Simulation summary

crystal & system & functional & remark & result \\
\hline
NiSi(010) (clean surface, Pnma indexing, b = shortest axis) & I atom (bonded to H, and to Ni of the surface) of intact adsorbed HI, coverage 0.89 per nm² & r²SCAN ΔSCF on r²SCAN+rVV10 geometries & not checked against measurements; the thin slab distorts; the surface is metastable, as it has a lower form; at best metastable, as a reacted form is lower & core-level I 3d5/2 binding-energy shift (relative to I bonded to H in gaseous HI, after adding the adsorbate-free surface's work function) -1.94 eV; initial-state part of the I 3d5/2 shift (relative to I bonded to H in gaseous HI, after adding the adsorbate-free surface's work function) 1.17 eV; final-state (screening) part of the I 3d5/2 shift (relative to I bonded to H in gaseous HI, after adding the adsorbate-free surface's work function) -3.11 eV \\
NH-terminated TiN(111) (1 ML of NH on the sites of the next N layer) & I atom (in I3Ti; bonded to Ti; accepting an H bond from N; one of 3 alike) of the adsorbed product of the step N-H* + TiI4 → N-TiI3* + HI, coverage 1.08 per nm² & PBEsol ΔSCF on r²SCAN+rVV10 geometries & not checked against measurements; an idealized termination; the product may have lower forms & core-level I 3d5/2 binding-energy shift (relative to I bonded to Ti in gaseous titanium tetraiodide, after adding the adsorbate-free surface's work function) -5.00 eV \\